{"formula": "La2IrAs", "sg": "I41/amd", "xc": "r2SCAN+rVV10", "volume per atom [Å³/atom]": 27.4}
{"formula": "La3Ru2Ge3", "sg": "Cmcm", "xc": "DFT (r2SCAN)", "volume per atom [Å³/atom]": 23.0}